Simulation summary

According to DFT-r2SCAN, an O atom (bonded to 2 In, 1 Ga and 1 Zn; 2.54 Å from the defect) at an O vacancy with one H 3.7 Å away (charge -1; as H on metal; the missing O was bonded to 1 In, 1 Ga and 2 Zn; the metals nearest to the vacant site are Zn at 1.6 Å, In at 2.0 Å, In at 2.2 Å, Zn at 2.3 Å and Ga at 3.0 Å) in In-Ga-Zn oxide (amorphous, 4:2:3 metal atomic ratio) (remark: such values missed their lab check; a learned potential made the glass; it may ionize in a larger cell; metals trap two of the electrons, and in HSE06 such forms are almost never as stable as charge +1) has a ¹⁷O quadrupole coupling C_Q (eQV_zz/h) of 2.57 MHz and a η_Q of 0.59.
According to HSE06 on r²SCAN geometries, an O atom (bonded to 2 Ga and 1 Zn at 1.83 to 1.98 Å) in amorphous ternary oxide containing gallium and zinc in a mole ratio of 2 to 1 (quenched structure 6, no defects) (remark: such values missed their lab check; a learned potential made the glass) has a ¹⁷O quadrupole coupling C_Q (eQV_zz/h) of 6.56 MHz.
At the DFT-r2SCAN level, an O atom (bonded to 3 In and 1 Ga; 2.63 Å from the defect) at an O vacancy holding one H (charge +1; as H on metal; the missing O was bonded to 3 In and 1 Zn; nearest metals In at 2.0 Å, Zn at 2.0 Å, In at 2.3 Å, In at 2.4 Å and Ga at 3.2 Å) in In-Ga-Zn oxide (amorphous, 2:1:1 metal atomic ratio) (remark: such values missed their lab check; a learned potential made the glass) shows a ¹⁷O quadrupole coupling C_Q (eQV_zz/h) of -2.48 MHz and a η_Q of 0.78.
According to LAK on r²SCAN geometries, an O atom (bonded to 4 Zn; 3.88 Å from the defect) at interstitial H (charge +1; as a hydroxyl; nearest metals Zn at 2.4 Å, Zn at 2.6 Å, Zn at 3.1 Å, Ga at 3.1 Å and Zn at 3.1 Å) in amorphous ternary oxide containing gallium and zinc in a mole ratio of 1 to 5 (remark: such values missed their lab check; a learned potential made the glass) has a ¹⁷O quadrupole coupling C_Q (eQV_zz/h) of 3.36 MHz.
At the HSE06 on r²SCAN geometries level, an O atom (bonded to 1 In, 1 Ga and 1 Zn; 2.97 Å from the defect) at an O vacancy (charge +2; the missing O was bonded to 1 In, 1 Ga and 2 Zn; nearest metals Zn at 1.9 Å, Ga at 2.2 Å, In at 2.6 Å, Zn at 2.7 Å and Zn at 3.0 Å) in amorphous InGaZnO4 with a low mass density of 4.75 g cm⁻³ (remark: such values missed their lab check; a learned potential made the glass; includes a lasting rearrangement of the glass) shows a ¹⁷O quadrupole coupling C_Q (eQV_zz/h) of 5.29 MHz.
According to HSE06 on r²SCAN geometries, an O atom (bonded to 2 Ga and 1 Zn; 2.04 Å from the defect) at interstitial H (charge +1; as a hydroxyl; nearest metals Ga at 2.3 Å, Ga at 2.4 Å, Zn at 2.5 Å, Zn at 2.9 Å and Ga at 3.1 Å) in In-Ga-Zn oxide (amorphous, 1:3:2 metal atomic ratio) (remark: such values missed their lab check; a learned potential made the glass; includes a lasting rearrangement of the glass) has a ¹⁷O quadrupole coupling C_Q (eQV_zz/h) of 4.87 MHz.
According to HSE06 on r²SCAN geometries, an O atom (bonded to 4 In at 2.11 to 2.23 Å) in amorphous ternary oxide containing indium and gallium in a mole ratio of 3 to 1 (quenched structure 6, no defects) (remark: such values missed their lab check; a learned potential made the glass) has a ¹⁷O quadrupole coupling C_Q (eQV_zz/h) of 2.58 MHz.
According to DFT-r2SCAN, an O atom (bonded to 2 In, 1 Ga and 1 Zn; 2.78 Å from the defect) at an O vacancy holding one H (charge +1; as H on metal; the missing O was bonded to 1 In, 1 Ga and 1 Zn; nearest metals Zn at 1.9 Å, In at 2.2 Å, In at 3.0 Å, Zn at 3.1 Å and Zn at 3.1 Å) in In-Ga-Zn oxide (amorphous, 2:1:3 metal atomic ratio) (remark: such values missed their lab check; a learned potential made the glass; includes a lasting rearrangement of the glass; the sign means little, as η is near 1) has a ¹⁷O quadrupole coupling C_Q (eQV_zz/h) of 1.74 MHz and a η_Q of 0.97.
According to HSE06 on r²SCAN geometries, an O atom (bonded to 3 Ga at 1.83 to 2.09 Å) in amorphous Ga-Zn oxide (Ga:Zn = 5:1) (defect-free, quenched sample 8) (remark: such values missed their lab check; a learned potential made the glass) has a ¹⁷O quadrupole coupling C_Q (eQV_zz/h) of 5.13 MHz.
At the DFT-r2SCAN level, an O atom (bonded to 3 Ga; 3.14 Å from the defect) at an O vacancy (charge 0; the missing O was bonded to 3 In and 1 Ga; nearest metals Ga at 1.6 Å, In at 1.8 Å, In at 2.6 Å, In at 2.7 Å and Ga at 3.2 Å) in In-Ga-Zn oxide (amorphous, 1:4:1 metal atomic ratio) (remark: such values missed their lab check; a learned potential made the glass) shows a ¹⁷O quadrupole coupling C_Q (eQV_zz/h) of 3.29 MHz and a η_Q of 0.29.
At the HSE06 on r²SCAN geometries level, an O atom (bonded to 2 In and 1 Ga; 3.04 Å from the defect) at an O vacancy (charge 0; the missing O was bonded to 1 In and 2 Ga; nearest metals Ga at 1.5 Å, In at 1.8 Å, Ga at 2.3 Å, Ga at 3.2 Å and Ga at 3.4 Å) in amorphous ternary oxide containing indium and gallium in a mole ratio of 1 to 5 (remark: such values missed their lab check; a learned potential made the glass) shows a ¹⁷O quadrupole coupling C_Q (eQV_zz/h) of 4.44 MHz.
At the DFT-r2SCAN level, an O atom (bonded to 1 In, 1 Ga and 1 Zn; to 1 In and 2 Ga without the defect; 3.28 Å from the defect) at interstitial H (charge -1; as a hydroxyl; nearest metals Ga at 2.4 Å, Ga at 2.5 Å, In at 3.1 Å, Ga at 3.3 Å and Ga at 3.3 Å) in In-Ga-Zn oxide (amorphous, 1:2:1 metal atomic ratio) (remark: such values missed their lab check; a learned potential made the glass; metals trap two of the electrons, and in HSE06 such forms are almost never as stable as charge +1; includes a lasting rearrangement of the glass) shows a ¹⁷O quadrupole coupling C_Q (eQV_zz/h) of 4.25 MHz and a η_Q of 0.77.